HSE06 run on ZrO2 (space group P42/nmc) finished: calculated energy gap = 5.7 eV; vs experiment: band gap = 5.8 eV (tetragonal)